DFT results

La₂Rh₃Zn in R-3m, neutral v(Rh), 24-atom cell by r2SCAN meta-GGA => mean outward shift of the defect site's first shell of neighbours -0.001 Å, largest shift of a host atom 0.244 Å
Ni₆BSn₂ in Fm-3m, neutral v(Ni), 36-atom cell by r2SCAN meta-GGA => mean outward shift of the defect site's first shell of neighbours -0.106 Å, largest shift of a host atom 0.106 Å
YMn₂Ga₂C in P4/mmm, neutral v(C), 24-atom cell by r2SCAN meta-GGA => mean outward shift of the defect site's first shell of neighbours 0.069 Å, largest shift of a host atom 0.093 Å
ZrTi₄NbN₆ in P2/m, neutral v(Ti) (site 1 of 2), 24-atom cell by r2SCAN meta-GGA => mean outward shift of the defect site's first shell of neighbours 0.079 Å, largest shift of a host atom 0.152 Å